Within r2SCAN meta-GGA, CaAl4 in Imma is found to have an atomic volume of 19.8 Å³/atom.